At the HSE06 on r2SCAN geometries level, an O atom (neighbours Ga at 1.85 Å (which has 4 O), In at 2.16 Å (6 O), In at 2.24 Å (6 O), Zn at 2.30 Å (4 O); 2.74 Å from the defect) at interstitial H (charge 0; as H on metal; nearest metals Zn at 1.8 Å, In at 2.7 Å, In at 3.0 Å, Zn at 3.4 Å and Zn at 3.5 Å) in amorphous InGaZnO4 of low density (5.24 g/cm³) (remark: a learned potential made the glass; this form is never the stable one in HSE06) shows a contact hyperfine parameter for O-17 of -18.0 MHz, a ¹⁷O hyperfine coupling Axx (smallest-magnitude principal value) of -7.3 MHz, a ¹⁷O HFC tensor principal value of intermediate magnitude of -7.6 MHz and a largest-magnitude ¹⁷O A-tensor principal component of -39.2 MHz.